Formula  Case  Functional  Remark  net growth per cycle (GPC) of Mo at 400 °C [atoms/nm²]
thermal ALD of molybdenum films on Mo(110) from MoI4, with Si2H6 as the second reactant  doses: 10 Pa for 2 s then 100 Pa for 10 s, with 5 s purges  a mean-field microkinetic model on rev-vdW-DF2 (worse than guessing on published processes)  this model missed its lab check; by-products leave only because the model's crowding weakens their binding; unlimited, CVD-like growth from an endless supply of gas; the outcome rests on a by-product's vapour pressure, which is very unsure  96